First-principles data

## pair of neutral Br and Hg atoms in vacuum, projectile: Hg, target: Br at rest, energy: lab frame, scattering: classical, potential: repulsive part, state: lowest found
scalar-relativistic r2SCAN results
remark: not checked against measurements
nuclear stopping power per unit atomic number density at 351 eV: 729 eV Å²
nuclear stopping power per unit atomic number density at 1053 eV: 1420 eV Å²
nuclear stopping power per unit atomic number density at 3510 eV: 2720 eV Å²
nuclear stopping power per unit atomic number density at 10531 eV: 4470 eV Å²

## isolated Xe⁰–Xe⁰ atom pair, lowest electronic state found, classical scattering by the repulsive part of the potential, Xe striking Xe at rest, by laboratory energy
scalar-relativistic r2SCAN results
remark: this method missed its lab check on noble gases' repulsion below 80 eV
nuclear stopping power per unit atomic number density at 200 eV: 706 eV Å²
nuclear stopping power per unit atomic number density at 600 eV: 1250 eV Å²
nuclear stopping power per unit atomic number density at 2000 eV: 2220 eV Å²
nuclear stopping power per unit atomic number density at 6000 eV: 3470 eV Å²

## pair of neutral Ti and Ir atoms in vacuum, projectile: Ir, target: Ti at rest, energy: lab frame, scattering: classical, potential: repulsive part, state: lowest found
scalar-relativistic r2SCAN results
remark: not checked against measurements
nuclear stopping power per unit atomic number density at 502 eV: 633 eV Å²
nuclear stopping power per unit atomic number density at 1505 eV: 1260 eV Å²
nuclear stopping power per unit atomic number density at 5016 eV: 2440 eV Å²
nuclear stopping power per unit atomic number density at 15047 eV: 3960 eV Å²

## pair of neutral Kr and Sb atoms in vacuum, projectile: Sb, target: Kr at rest, energy: lab frame, scattering: classical, potential: repulsive part, state: lowest found
scalar-relativistic r2SCAN results
remark: not checked against measurements
nuclear stopping power per unit atomic number density at 245 eV: 636 eV Å²
nuclear stopping power per unit atomic number density at 736 eV: 1170 eV Å²
nuclear stopping power per unit atomic number density at 2453 eV: 2140 eV Å²
nuclear stopping power per unit atomic number density at 7359 eV: 3350 eV Å²

## pair of neutral Ca and Re atoms in vacuum, projectile: Ca, target: Re at rest, energy: lab frame, scattering: classical, potential: repulsive part, state: lowest found
scalar-relativistic r2SCAN results
remark: not checked against measurements
nuclear stopping power per unit atomic number density at 122 eV: 147 eV Å²
nuclear stopping power per unit atomic number density at 365 eV: 280 eV Å²
nuclear stopping power per unit atomic number density at 1215 eV: 520 eV Å²
nuclear stopping power per unit atomic number density at 3646 eV: 820 eV Å²

## pair of neutral Li and Hf atoms in vacuum, projectile: Li, target: Hf at rest, energy: lab frame, scattering: classical, potential: repulsive part, state: lowest found
scalar-relativistic r2SCAN results
remark: not checked against measurements
nuclear stopping power per unit atomic number density at 104 eV: 15.9 eV Å²
nuclear stopping power per unit atomic number density at 312 eV: 25.2 eV Å²
nuclear stopping power per unit atomic number density at 1039 eV: 37.9 eV Å²
nuclear stopping power per unit atomic number density at 3117 eV: 48.2 eV Å²

## an isolated pair of neutral S and Ni atoms, lowest electronic state found, classical scattering by the repulsive part of the potential, Ni striking S at rest, by laboratory energy
scalar-relativistic r2SCAN results
remark: not checked against measurements
nuclear stopping power per unit atomic number density at 283 eV: 368 eV Å²
nuclear stopping power per unit atomic number density at 849 eV: 680 eV Å²
nuclear stopping power per unit atomic number density at 2831 eV: 1190 eV Å²
nuclear stopping power per unit atomic number density at 8492 eV: 1680 eV Å²

## an isolated pair of neutral O and Ar atoms, lowest electronic state found, classical scattering by the repulsive part of the potential, O striking Ar at rest, by laboratory energy
scalar-relativistic r2SCAN results
remark: not checked against measurements
nuclear stopping power per unit atomic number density at 140 eV: 117 eV Å²
nuclear stopping power per unit atomic number density at 420 eV: 208 eV Å²
nuclear stopping power per unit atomic number density at 1400 eV: 302 eV Å²
nuclear stopping power per unit atomic number density at 4201 eV: 359 eV Å²

## an isolated pair of neutral Rb and In atoms, lowest electronic state found, classical scattering by the repulsive part of the potential, In striking Rb at rest, by laboratory energy
scalar-relativistic r2SCAN results
remark: not checked against measurements
nuclear stopping power per unit atomic number density at 234 eV: 595 eV Å²
nuclear stopping power per unit atomic number density at 703 eV: 1100 eV Å²
nuclear stopping power per unit atomic number density at 2343 eV: 2050 eV Å²
nuclear stopping power per unit atomic number density at 7030 eV: 3220 eV Å²

## pair of neutral Be and Cd atoms in vacuum, projectile: Cd, target: Be at rest, energy: lab frame, scattering: classical, potential: repulsive part, state: lowest found
scalar-relativistic r2SCAN results
remark: not checked against measurements
nuclear stopping power per unit atomic number density at 1347 eV: 438 eV Å²
nuclear stopping power per unit atomic number density at 4042 eV: 723 eV Å²
nuclear stopping power per unit atomic number density at 13474 eV: 1050 eV Å²
nuclear stopping power per unit atomic number density at 40421 eV: 1320 eV Å²

## pair of neutral Li and Sb atoms in vacuum, projectile: Li, target: Sb at rest, energy: lab frame, scattering: classical, potential: repulsive part, state: lowest found
scalar-relativistic r2SCAN results
remark: not checked against measurements
nuclear stopping power per unit atomic number density at 106 eV: 24.0 eV Å²
nuclear stopping power per unit atomic number density at 317 eV: 38.2 eV Å²
nuclear stopping power per unit atomic number density at 1057 eV: 52.9 eV Å²
nuclear stopping power per unit atomic number density at 3171 eV: 63.5 eV Å²

## pair of neutral S and Ta atoms in vacuum, projectile: Ta, target: S at rest, energy: lab frame, scattering: classical, potential: repulsive part, state: lowest found
scalar-relativistic r2SCAN results
remark: not checked against measurements
nuclear stopping power per unit atomic number density at 664 eV: 684 eV Å²
nuclear stopping power per unit atomic number density at 1993 eV: 1270 eV Å²
nuclear stopping power per unit atomic number density at 6644 eV: 2230 eV Å²
nuclear stopping power per unit atomic number density at 19932 eV: 3450 eV Å²